crystal & space group & system & functional & remark & result \\
\hline
SnSSe & P21/m & nanosheet, 1 ML & DFT (LDA) & - & computed Eg^dir 0.896 eV \\
Ga2AlP3 & P3m1 & neutral Al vacancy, supercell of 24 atoms & DFT-PBEsol & doubtful & total magnetization of the cell 0.000 Bohr magnetons; maximum local spin moment 0.000 Bohr magnetons \\
Si-I & - & neutral monovacancy, supercell of 32 atoms & AM05 & - & computed occupied-unoccupied gap 0.000 eV \\
orthorhombic GeS & Pnma & sheet, 3 layers & rev-vdW-DF2 & - & average nearest-neighbor distance 2.445 Å; distance between the outermost atomic planes 13.18 Å; mean interlayer spacing ⟨d⟩ 5.274 Å \\
SnGe2Si2 & R3m & - & PBE+D3(BJ) & - & heat of formation 0.10 eV/atom \\
MoGeSi & I4mm & Sn substituting for Ge, 1 in 9 & SevenNet-0 (machine-learned potential) & - & energy of substitution 1.02 eV \\
Sr2ZnWO6 & P21/c & - & hybrid DFT (HSE06) & - & computed E_gap 4.33 eV \\
theta-Al2O3 & C2/m & neutral Al vacancy (4-fold site), supercell of 30 atoms, under oxygen-rich conditions & DFT (r2SCAN) & - & E_f 4.35 eV \\